First-principles data

* clean α-Al₂O₃(0001), Cl atom (in Cl3Ge; bonded to Ge, and to Al of the surface) of reacted GeCl4 (split into Cl3Ge (on Al and O) and Cl (on Al)), adsorption density 0.73 nm⁻²: r2SCAN+rVV10 (remark: other products may be lower) r(Cl-Ge) 2.23 Å, bond length between adsorbate Cl and surface Al 2.40 Å, height z (z = 0 at the top heavy atom of the adsorbate-free surface) 2.5 Å